trigonal LaYO3 (P3m1), point defect Y_La⁰, (0001)-oriented, in-plane biaxial strain of +2%, supercell size 30 atoms | DFT (PBEsol) | average outward displacement of the defect's nearest neighbors -0.121 angstrom | max. displacement of host atoms 0.248 angstrom
rhombohedral YSc2InN4 (R3m), point defect Sc_Y⁰, 32 atoms/cell | DFT (PBE) | average outward displacement of the defect's nearest neighbors -0.068 angstrom | max. displacement of host atoms 0.068 angstrom
trigonal Cu3In2AlO6 (P-3m1), point defect Cu_Al⁰, 48 atoms/cell | DFT (PBEsol) | average outward displacement of the defect's nearest neighbors 0.118 angstrom | max. displacement of host atoms 0.126 angstrom
rhombohedral SbInSe2Te (R3m), point defect V_Te⁰, 35 atoms/cell | PBE+D3(BJ) | average outward displacement of the defect's nearest neighbors 0.279 angstrom | max. displacement of host atoms 0.286 angstrom
BiSbN2F2 (C2/c), neutral Sb vacancy, 24-atom cell | PBE+D3(BJ) | average outward displacement of the defect's nearest neighbors 0.345 angstrom | max. displacement of host atoms 0.846 angstrom
cubic Sr2CrVO6 (Fm-3m), point defect Vac_Sr⁰, 40 atoms/cell | DFT (PBE) | average outward displacement of the defect's nearest neighbors 0.029 angstrom | max. displacement of host atoms 0.192 angstrom
rhombohedral CuCrS2 (R3m), point defect Cu_S⁰ (4-fold site), 28 atoms/cell | DFT (PBEsol) | average outward displacement of the defect's nearest neighbors 0.084 angstrom | max. displacement of host atoms 0.180 angstrom
rhombohedral GeSb2Se2Te2 (R3m), point defect Ge_Se⁰ (next to 3 Sb), 28 atoms/cell | rev-vdW-DF2 | average outward displacement of the defect's nearest neighbors -0.160 angstrom | max. displacement of host atoms 0.329 angstrom
trigonal Al4As3Sb (P3m1), point defect V_As⁰ (site 3 of 3), 32 atoms/cell | DFT (PBEsol) | average outward displacement of the defect's nearest neighbors -0.369 angstrom | max. displacement of host atoms 1.085 angstrom
Hg6S3Se2Te (P3m1), neutral Hg vacancy (site 5 of 6), 36-atom cell | DFT (PBE) | average outward displacement of the defect's nearest neighbors -0.021 angstrom | max. displacement of host atoms 0.213 angstrom
SiGe (Pmc21), neutral Si vacancy (next to 3 Ge and 1 Si), 24-atom cell | DFT (PBE) | average outward displacement of the defect's nearest neighbors -0.329 angstrom | max. displacement of host atoms 0.462 angstrom
trigonal ZrTa2C3 (P-3m1), point defect V_Zr⁰, 24 atoms/cell | DFT (PBEsol) | average outward displacement of the defect's nearest neighbors 0.048 angstrom | max. displacement of host atoms 0.075 angstrom
tetragonal Ni3Fe (I4/mmm), point defect V_Ni⁰ (site 1 of 2), 32 atoms/cell | DFT (PBE) | average outward displacement of the defect's nearest neighbors -0.025 angstrom | max. displacement of host atoms 0.055 angstrom
rhombohedral ScGaN2 (R-3m), point defect V_N⁰, 28 atoms/cell | DFT (PBEsol) | average outward displacement of the defect's nearest neighbors 0.047 angstrom | max. displacement of host atoms 0.060 angstrom
FePtNi6 (P4/mmm), neutral Ni vacancy (next to 8 Ni and 4 Pt), 32-atom cell | DFT (PBEsol) | average outward displacement of the defect's nearest neighbors -0.022 angstrom | max. displacement of host atoms 0.072 angstrom
Ga4AlAs2Sb3 (R3m), neutral Ga vacancy (site 1 of 4), 30-atom cell | DFT (PBEsol) | average outward displacement of the defect's nearest neighbors -0.227 angstrom | max. displacement of host atoms 0.591 angstrom
In3GaAlSb5 (R3m), neutral Ga-on-Sb antisite (site 4 of 5), 40-atom cell | DFT (PBEsol) | average outward displacement of the defect's nearest neighbors -0.166 angstrom | max. displacement of host atoms 0.194 angstrom
monoclinic Ge3Si7 (C2), point defect Ge_Si⁰ (site 3 of 4), 30 atoms/cell | r2SCAN meta-GGA | average outward displacement of the defect's nearest neighbors 0.038 angstrom | max. displacement of host atoms 0.038 angstrom
trigonal PbGeSi4 (P3m1), point defect V_Si⁰ (site 1 of 4), 24 atoms/cell | r2SCAN meta-GGA | average outward displacement of the defect's nearest neighbors -0.220 angstrom | max. displacement of host atoms 0.362 angstrom
SiGe5N8 (Pm), neutral Si-on-Ge antisite (site 1 of 5), 42-atom cell | DFT (PBE) | average outward displacement of the defect's nearest neighbors -0.091 angstrom | max. displacement of host atoms 0.101 angstrom
rhombohedral NiBrI (R3m), point defect I_Br⁰, 24 atoms/cell | rev-vdW-DF2 | average outward displacement of the defect's nearest neighbors 0.041 angstrom | max. displacement of host atoms 0.063 angstrom
W2AlN (P63/mmc), neutral W vacancy, 32-atom cell | DFT (PBEsol) | average outward displacement of the defect's nearest neighbors 0.050 angstrom | max. displacement of host atoms 0.100 angstrom
trigonal W2SSe3 (P3m1), point defect W_Se⁰ (site 1 of 3), 24 atoms/cell | rev-vdW-DF2 | average outward displacement of the defect's nearest neighbors -0.095 angstrom | max. displacement of host atoms 0.096 angstrom
trigonal MgZnTe2 (P3m1), point defect V_Mg⁰, 36 atoms/cell | DFT (PBEsol) | average outward displacement of the defect's nearest neighbors -0.301 angstrom | max. displacement of host atoms 0.344 angstrom
triclinic MgH2MoO5 (P-1), point defect V_Mg⁰, 36 atoms/cell | DFT (PBEsol) | average outward displacement of the defect's nearest neighbors 0.001 angstrom | max. displacement of host atoms 1.980 angstrom
rhombohedral NaBiTi2O6 (R3), point defect V_Ti⁰ (6-fold site), 30 atoms/cell | r2SCAN meta-GGA | average outward displacement of the defect's nearest neighbors 0.275 angstrom | max. displacement of host atoms 0.612 angstrom
HfZrS3Se (Pm), neutral S vacancy (site 3 of 3), 24-atom cell | PBE+D3(BJ) | average outward displacement of the defect's nearest neighbors 0.341 angstrom | max. displacement of host atoms 0.347 angstrom
rhombohedral CuAg7O4 (R-3m), point defect Cu_Ag⁰ (site 2 of 3), 24 atoms/cell | DFT (PBE) | average outward displacement of the defect's nearest neighbors -0.245 angstrom | max. displacement of host atoms 0.248 angstrom
orthorhombic MnSeO4 (Cmcm), point defect V_Mn⁰, 36 atoms/cell | DFT (PBEsol) (remark: not the ground state) | average outward displacement of the defect's nearest neighbors 0.239 angstrom | max. displacement of host atoms 0.330 angstrom
hexagonal LaPd2Ga3 (P6/mmm), point defect V_La⁰, 36 atoms/cell | DFT (PBEsol) | average outward displacement of the defect's nearest neighbors -0.035 angstrom | max. displacement of host atoms 0.117 angstrom
monoclinic NaAgCl2 (P2/m), point defect V_Cl⁰ (site 3 of 4), 24 atoms/cell | DFT (PBE) | average outward displacement of the defect's nearest neighbors -0.416 angstrom | max. displacement of host atoms 1.009 angstrom
cubic Zr4Co7Si6 (Im-3m), point defect V_Zr⁰, 34 atoms/cell | r2SCAN meta-GGA | average outward displacement of the defect's nearest neighbors -0.079 angstrom | max. displacement of host atoms 0.154 angstrom